- SrHOF (P63mc): WC computed VBM–CBM gap 4.64 eV
- Cu2Co2Al7 intermetallic (C2/m): GGA-PBEsol ΔE_f -0.30 eV/atom
- cobalt mononitride (CoN) (P-6m2): rSCAN electronic DOS in a window of about ±0.2 eV centered on the Fermi energy 0.688 states/eV per atom, Fermi velocity averaged over the Fermi surface 3.351 10⁵ m/s
- strontium hafnium tin oxide SrHfSn2O6 (F-43m): TASK (remark: doubtful) effective mass of electrons 0.39 m_0
- LuNdO2 (R-3m): GGA-PBEsol density ρ 10.55 g/cm³, nearest-neighbor distance averaged over all atoms 2.337 Å, unit cell dimension a 3.337 Å, cell parameter along the c axis 17.20 Å, mean distance d_avg of the 6 nearest atoms from the Lu site 2.265 Å
- BiGeSbTe4, free-standing 2D crystal: GGA-PBEsol (remark: doubtful) electron affinity 4.77 eV
- magnesium palladium oxide Mg2PdO4 (Cmmm): r²SCAN cell volume per atom 10.8 Å^3/atom
- Hf7AlC2N2 (Pmm2), -1.5% biaxial strain in the (001) plane: r²SCAN longest Al–X distance (X = first-shell neighbor) 2.076 Å, out-of-plane strain normal to (001) 0.995 %
- Y6AsS4 (Cmcm): GGA-PBEsol electronic DOS in a window of about ±0.4 eV centered on the Fermi energy 0.574 states/eV per atom
- zirconium cobalt germanide Zr2CoGe (P21/m), (010) in-plane biaxial strain of +0.5%: r²SCAN cell volume per atom 17.8 Å^3/atom
- BiIn2N (P4/nmm), in the La2NBi lattice: HSE computed VBM–CBM gap 0.00 eV
- BaCuPTe4 (I-4): LAK (remark: doubtful: it includes the strain energy of another functional's geometry) ΔE_f -0.48 eV/atom